{"compound": "tetragonal Ga2Se5", "space_group": "I4/m", "method": "r2SCAN", "density [g/cm³]": 5.00, "energy above competing phases [meV/atom]": 46, "cohesive energy [eV/atom]": 3.07}
{"compound": "orthorhombic SiP2", "space_group": "Pbam", "method": "r2SCAN+rVV10", "density [g/cm³]": 2.41, "energy above competing phases [meV/atom]": 23, "cohesive energy [eV/atom]": 4.12}
{"compound": "trigonal ordered Ti2In0.5Al0.5N", "space_group": "P-3m1", "method": "r2SCAN+rVV10", "density [g/cm³]": 5.52, "energy above competing phases [meV/atom]": 5, "cohesive energy [eV/atom]": 5.74, "states at Fermi level [per eV per atom]": 0.45}
{"compound": "monoclinic CsAg3Te2", "space_group": "C2/m", "method": "r2SCAN+rVV10", "density [g/cm³]": 6.70, "energy above competing phases [meV/atom]": -22, "cohesive energy [eV/atom]": 3.03}
{"compound": "tetragonal ordered Hf0.8Zr0.2C", "space_group": "I4/m", "method": "r2SCAN+rVV10", "density [g/cm³]": 11.46, "energy above competing phases [meV/atom]": 3, "cohesive energy [eV/atom]": 8.25, "states at Fermi level [per eV per atom]": 0.12}
{"compound": "orthorhombic BaCa2Ge4", "space_group": "Immm", "method": "r2SCAN", "density [g/cm³]": 4.60, "energy above competing phases [meV/atom]": 41, "cohesive energy [eV/atom]": 3.77, "states at Fermi level [per eV per atom]": 0.38}
{"compound": "orthorhombic ZnSnSbP", "space_group": "I2_12_12_1", "method": "r2SCAN+rVV10", "density [g/cm³]": 5.29, "cohesive energy [eV/atom]": 2.99}
{"compound": "chalcopyrite AgGaSe2", "space_group": "I-42d", "experimental value": "density = 5.84 g/cm³ (chalcopyrite, X-ray), cohesive energy = 3.651 eV per atom (mass spectrometry)", "method": "r2SCAN+rVV10", "density [g/cm³]": 5.68, "energy above competing phases [meV/atom]": -29, "cohesive energy [eV/atom]": 3.40}
{"compound": "trigonal TiNb3Al2C2", "space_group": "P3m1", "method": "r2SCAN", "density [g/cm³]": 5.85, "energy above competing phases [meV/atom]": 9, "cohesive energy [eV/atom]": 6.46, "states at Fermi level [per eV per atom]": 0.38}
{"compound": "trigonal KSn2", "space_group": "P-3m1", "method": "r2SCAN", "density [g/cm³]": 4.17, "energy above competing phases [meV/atom]": 42, "cohesive energy [eV/atom]": 2.68, "states at Fermi level [per eV per atom]": 0.46}
{"compound": "CsAcNb2O7", "space_group": "P4/mmm", "method": "r2SCAN", "density [g/cm³]": 6.20, "energy above competing phases [meV/atom]": -7, "cohesive energy [eV/atom]": 6.48}
{"compound": "Hf3ZrO", "space_group": "P-1", "method": "r2SCAN", "density [g/cm³]": 11.56, "energy above competing phases [meV/atom]": 21, "cohesive energy [eV/atom]": 6.70, "states at Fermi level [per eV per atom]": 0.41}
{"compound": "tetragonal Pd5ZnS", "space_group": "P4/mmm", "method": "r2SCAN", "density [g/cm³]": 10.02, "energy above competing phases [meV/atom]": 5, "cohesive energy [eV/atom]": 3.92, "states at Fermi level [per eV per atom]": 0.31}
{"compound": "B1 YAs", "experimental value": "density = 5.59 g/cm³ (cubic)", "method": "r2SCAN", "density [g/cm³]": 5.51, "energy above competing phases [meV/atom]": -293, "states at Fermi level [per eV per atom]": 0.08}
{"compound": "Nd3CuGa3", "space_group": "C2/m", "method": "r2SCAN", "density [g/cm³]": 7.03, "energy above competing phases [meV/atom]": 16, "states at Fermi level [per eV per atom]": 0.56}
{"compound": "rhombohedral Ba4O3", "space_group": "R-3m", "method": "r2SCAN+rVV10", "density [g/cm³]": 5.49, "energy above competing phases [meV/atom]": 45, "cohesive energy [eV/atom]": 4.86, "states at Fermi level [per eV per atom]": 0.40}
{"compound": "tetragonal Sr2ZrO4", "space_group": "P4_2/ncm", "method": "r2SCAN", "density [g/cm³]": 5.08, "energy above competing phases [meV/atom]": 14, "cohesive energy [eV/atom]": 6.35}
{"compound": "rhombohedral Y2O3", "space_group": "R-3c", "experimental value": "Y2O3 (cubic, Ia-3): density = 5.03 g/cm³ (X-ray density), cohesive energy = 7.27 eV per atom (atomization enthalpy at 298 K, thermochemical cycle)", "method": "r2SCAN", "density [g/cm³]": 5.15, "energy above competing phases [meV/atom]": 50, "cohesive energy [eV/atom]": 7.17}
{"compound": "double perovskite Sr2CuIrO6", "method": "r2SCAN", "density [g/cm³]": 7.13, "energy above competing phases [meV/atom]": -4, "cohesive energy [eV/atom]": 4.96}
{"compound": "Li5Ag", "space_group": "C2/m", "method": "r2SCAN", "density [g/cm³]": 2.22, "energy above competing phases [meV/atom]": 4, "cohesive energy [eV/atom]": 1.87, "states at Fermi level [per eV per atom]": 0.40}
{"compound": "orthorhombic Hf3CN2", "space_group": "Immm", "method": "r2SCAN", "density [g/cm³]": 13.38, "energy above competing phases [meV/atom]": 2, "cohesive energy [eV/atom]": 7.73, "states at Fermi level [per eV per atom]": 0.25}
{"compound": "thortveitite-type Sc2Si2O7", "experimental value": "density = 3.39 g/cm³", "method": "r2SCAN", "density [g/cm³]": 3.39, "energy above competing phases [meV/atom]": -31, "cohesive energy [eV/atom]": 6.81}
{"compound": "monoclinic ordered SnTe0.25S0.75", "space_group": "Pm", "method": "r2SCAN+rVV10", "density [g/cm³]": 5.42, "energy above competing phases [meV/atom]": 32, "cohesive energy [eV/atom]": 3.63}
{"compound": "monoclinic Zr6C2N", "space_group": "C2/m", "method": "r2SCAN", "density [g/cm³]": 6.37, "energy above competing phases [meV/atom]": 49, "cohesive energy [eV/atom]": 6.94, "states at Fermi level [per eV per atom]": 0.74}